Simulation summary

Crystal; System; Method; Remark; Result
interstitial C solute at the 48.9° asymmetric Σ51 GB, (1 -4 0)/(-10 -2 7), in bcc Mo; site at rank 37 of 123 in descending stability according to a machine-learned interatomic potential, solute atoms per area 0.81 nm⁻²; LAK + Landauer transport; "the same calculation in r2SCAN missed its lab check on pure metals' clean boundaries; the solute changed the boundary's structure"; "increase in resistance-area product over the clean boundary -0.053 fΩ m²; resistance-area product 1.01 fΩ m²; average probability that an electron coming from the (1 -4 0) grain is reflected 55.3 %; average probability that an electron coming from the (-10 -2 7) grain is reflected 53.1 %; area-normalised Landauer conductance, G/A 0.5350 ×10¹⁵ S/m²"
Sc at the Σ = 9 (221)[1-10] symmetric tilt grain boundary in fcc Cu; Cu-site substitution, solute areal density 5.21 nm⁻²; r2SCAN + Landauer transport; "this method missed its lab check on pure metals' clean boundaries; the solute changed the boundary's structure; may not be converged"; "increase in resistance-area product over the clean boundary 0.255 fΩ m²; resistance-area product 0.505 fΩ m²; electron reflection coefficient R (mean) 36.5 %; area-normalised Landauer conductance, G/A 0.7240 ×10¹⁵ S/m²"
C at the Σ11 (113)[1-10] symmetric tilt grain boundary in fcc Ir; interstitial, 2.72 solute atoms per nm²; PBEsol + spin-orbit coupling + Landauer transport; "the same calculation in r2SCAN missed its lab check on pure metals' clean boundaries; may not be converged"; "increase in resistance-area product over the clean boundary 0.060 fΩ m²; resistance-area product 0.392 fΩ m²; electron reflection coefficient R (mean) 43.2 %; area-normalised Landauer conductance, G/A 1.102 ×10¹⁵ S/m²"
Ni at the Σ7 (21-30)[0001] symmetric tilt grain boundary in hcp Ru; substituting for Ru, 3.28 solute atoms per nm²; r2SCAN + Landauer transport; "this method missed its lab check on pure metals' clean boundaries; the solute changed the boundary's structure; may not be converged"; "increase in resistance-area product over the clean boundary -0.012 fΩ m²; resistance-area product 0.563 fΩ m²; electron reflection coefficient R (mean) 45.2 %; area-normalised Landauer conductance, G/A 0.8025 ×10¹⁵ S/m²"
NiSi (MnP-type) (101) twin GB with H interstitials; solute coverage 0.99 atoms/nm²; PBEsol + Landauer transport; "the same calculation in r2SCAN missed its lab check on pure metals' clean boundaries; a lower structure may exist; may not be converged"; "increase in resistance-area product over the clean boundary -0.18 fΩ m²; resistance-area product 1.42 fΩ m²; electron reflection coefficient R (mean) 47.3 %; area-normalised Landauer conductance, G/A 0.3329 ×10¹⁵ S/m²"
Ni substituting for Si at the Σ11 (113)[1-10] symmetric tilt grain boundary in fluorite CoSi2; 2.13 solute atoms per nm²; r2SCAN + Landauer transport; "this method missed its lab check on pure metals' clean boundaries; may not be converged"; "increase in resistance-area product over the clean boundary -0.5 fΩ m²; resistance-area product 1.48 fΩ m²; electron reflection coefficient R (mean) 54.3 %; area-normalised Landauer conductance, G/A 0.3663 ×10¹⁵ S/m²"
Ni-site Si in the Σ5 (310)/[001] symmetric tilt GB of NiAl with the CsCl structure; solute coverage 3.86 atoms/nm²; r2SCAN + Landauer transport; "this method missed its lab check on pure metals' clean boundaries; the solute changed the boundary's structure; may not be converged"; "increase in resistance-area product over the clean boundary 0.621 fΩ m²; resistance-area product 1.20 fΩ m²; electron reflection coefficient R (mean) 54.5 %; area-normalised Landauer conductance, G/A 0.4556 ×10¹⁵ S/m²"
Ru_Al substitution at the Σ3 (112)[1-10] STGB in CsCl-type RuAl; solute coverage 1.15 atoms/nm²; r2SCAN + Landauer transport; "this method missed its lab check on pure metals' clean boundaries; may not be converged"; "increase in resistance-area product over the clean boundary 0.176 fΩ m²; resistance-area product 0.831 fΩ m²; electron reflection coefficient R (mean) 53.1 %; area-normalised Landauer conductance, G/A 0.6389 ×10¹⁵ S/m²"